First-principles data

## strontium iridium oxide SrIrO3 in P63/mmc, No. 194
r2SCAN results
net moment: 0.00 μB/atom

## scandium manganese boride ScMn3B2 in P6/mmm, No. 191
r2SCAN results
states at the Fermi level per eV per atom of its element (Sc 3d): 0.57
states at the Fermi level per eV per atom of its element (Mn 3d): 0.57
states at the Fermi level per eV per atom of its element (B 2p): 0.14

## lithium iron aluminum fluoride LiFeAlF6 in P42nm, No. 102
r2SCAN+U results
energy of formation: -3.29 eV/atom

## Lu3TaO7 in Cmcm
r2SCAN results
cohesive energy with spin-orbit coupling: 7.26 eV/atom

## intermetallic Nb14WPd in Cmmm, No. 65
r2SCAN results
shear modulus: 47.5 GPa
Young's modulus: 131 GPa
Poisson ratio: 0.38
density: 9.37 g/cm³
hydrostatic bulk modulus: 185 GPa
universal anisotropy index: 0.59

## barium silver tantalum oxide Ba2AgTaO6 in Fm-3m, No. 225
r2SCAN results
mean spins with what they induce (Ag): 1.25 μB

## Sn4AsTe2Se in P2/m, No. 10
r2SCAN+rVV10 results
band centre from the Fermi level (filled shells, Se 4p): -3.48 eV

## Ir2PtZn6 in P6/mmm
r2SCAN results
mean Bader basin volume (Ir): 19.1 Å³
mean Bader basin volume (Pt): 19.2 Å³
mean Bader basin volume (Zn): 11.0 Å³

## VAuGa in P21/m
r2SCAN results
mean Bader charge (V): 0.82 e
mean Bader charge (Au): -1.00 e
mean Bader charge (Ga): 0.19 e

## europium chloride Eu2Cl5 in C2/c, No. 15
HSE06 results
calculated band gap: 0.16 eV

## HgMnCl4 in R-3m
r2SCAN+U+rVV10 results
electron mass (in the ab plane): 0.54 m_e
electron mass (along c): 1.1 m_e

## Li4HfGeO6 in C2, No. 5
HSE06 results
calculated band gap: 5.84 eV

## calcium copper arsenide CaCu4As2 in R-3m, No. 166
r2SCAN results
shear modulus: 22.0 GPa
Young's modulus: 61.0 GPa
Poisson ratio: 0.39
density: 6.65 g/cm³
hydrostatic bulk modulus: 88.3 GPa
universal anisotropy index: 41

## calcium lanthanum nitride CaLa2N in R-3m, No. 166
r2SCAN+rVV10 results
permittivity at 633 nm (ε1): -4.5
permittivity at 633 nm (ε2): 6.6

## LaRuGe in I4/mmm
r2SCAN results
permittivity at 633 nm (ε1): 10
permittivity at 633 nm (ε2): 22

## intermetallic Ti2WGa2 in P4/mbm, No. 127
r2SCAN results
interband ε2 (3 eV): 18
interband ε2 (5 eV): 8.2